DFT results

We ran r2SCAN with independent particles and HSE06's gap, at 589 nm on barium hafnium titanium oxide (Ba4HfTi3O12) (I4mm) and found that its birefringence Δn at 589 nm for a photon energy below the direct gap is 0.042 and its n at 589 nm (for ħω < direct Eg) is 2.25. We ran r2SCAN with independent particles and HSE06's gap, at 589 nm on calcium hafnium oxide (Ca2Hf5O12) (C2) and found that its birefringence Δn at 589 nm for a photon energy below the direct gap is 0.127 and its n at 589 nm (for ħω < direct Eg) is 2.01. We ran r2SCAN+rVV10 with independent particles and HSE06's gap, at 589 nm on Zn2SnSeSCl4 (Pcca) and found that its birefringence Δn at 589 nm for a photon energy below the direct gap is 0.001 and its n at 589 nm (for ħω < direct Eg) is 2.13. When aluminum tungsten oxide (AlWO4) (C2/m) is calculated with r2SCAN with independent particles and G0W0's gap, at 589 nm, the birefringence Δn at 589 nm for a photon energy below the direct gap is 0.477 and the n at 589 nm (for ħω < direct Eg) is 2.35. When Br4 F10 H4 Si3 Y4 (C2/m) is calculated with r2SCAN with independent particles and HSE06's gap, at 589 nm, the birefringence Δn at 589 nm for a photon energy below the direct gap is 0.375 and the n at 589 nm (for ħω < direct Eg) is 1.88. When rock-salt MgSe is calculated with r2SCAN with independent particles and HSE06's gap, at 589 nm, the birefringence Δn at 589 nm for a photon energy below the direct gap is 0.000 and the n at 589 nm (for ħω < direct Eg) is 2.55. When strontium palladium oxide (Sr2PdO3) (Immm) is calculated with r2SCAN with independent particles and HSE06's gap, at 589 nm, the birefringence Δn at 589 nm for a photon energy below the direct gap is 0.227 and the n at 589 nm (for ħω < direct Eg) is 2.23. We ran r2SCAN with independent particles and HSE06's gap, at 589 nm on B17 Ga3 N18 (Amm2) and found that its birefringence Δn at 589 nm for a photon energy below the direct gap is 0.303 and its n at 589 nm (for ħω < direct Eg) is 1.72.